Computed values

[r2SCAN+rVV10] Li10Tl2S7 (P3m1): mass per unit volume = 3.39 g/cm3, energy relative to competing phases = 37 meV atom⁻¹, atomisation energy per atom = 3.46 eV/atom
[DFT (PBE)] tetragonal Te2 Th1 U1 (P4/mmm): mass per unit volume = 10.92 g/cm3, energy relative to competing phases = 164 meV atom⁻¹, atomisation energy per atom = 5.09 eV/atom, DOS at the Fermi level = 1.79 per eV per atom
[r2SCAN meta-GGA] cubic Ca1 Pd6 Th1 (Fm-3m): mass per unit volume = 10.72 g/cm3, atomisation energy per atom = 4.88 eV/atom, DOS at the Fermi level = 0.25 per eV per atom
[DFT (PBE)] NaYSn (P63/mmc): mass per unit volume = 4.71 g/cm3, energy relative to competing phases = 22 meV atom⁻¹, atomisation energy per atom = 3.32 eV/atom, DOS at the Fermi level = 0.11 per eV per atom
[DFT (PBE)] orthorhombic Ba2 Bi1 In1 S5 (Cmc21): mass per unit volume = 4.98 g/cm3, energy relative to competing phases = -14 meV atom⁻¹, atomisation energy per atom = 3.93 eV/atom [experimental value: density = 5.118 g/cm³ (single crystal, 293 K, X-ray density, single-crystal X-ray diffraction)]
[r2SCAN+rVV10] RuReBr2Cl4 (C2/m): mass per unit volume = 4.94 g/cm3, energy relative to competing phases = 63 meV atom⁻¹, atomisation energy per atom = 3.53 eV/atom
[r2SCAN+rVV10] tetragonal thallium cadmium trifluoride (TlCdF3) (I4/mcm): mass per unit volume = 7.49 g/cm3, energy relative to competing phases = -3 meV atom⁻¹, atomisation energy per atom = 3.54 eV/atom [experimental value: TlCdF3 (perovskite (cubic), Pm-3m): density = 7.309 g/cm³ (298 K, X-ray)]
[r2SCAN meta-GGA] TaSiO4 (I41/amd): mass per unit volume = 7.12 g/cm3, energy relative to competing phases = 174 meV atom⁻¹, atomisation energy per atom = 6.80 eV/atom
[r2SCAN meta-GGA] trigonal Ba20 Er9 Nb1 O36 (P-3): mass per unit volume = 6.93 g/cm3, energy relative to competing phases = 31 meV atom⁻¹
[r2SCAN meta-GGA] monoclinic Au2 Ba1 C6 Cd1 N6 (C2/m): mass per unit volume = 3.99 g/cm3, atomisation energy per atom = 5.17 eV/atom
[r2SCAN+U] Ni2B6O11 (P3121): mass per unit volume = 4.07 g/cm3, energy relative to competing phases = 18 meV atom⁻¹
[r2SCAN+rVV10] Cs2MoCl6 (I4/mmm): mass per unit volume = 3.61 g/cm3, energy relative to competing phases = -69 meV atom⁻¹, atomisation energy per atom = 3.55 eV/atom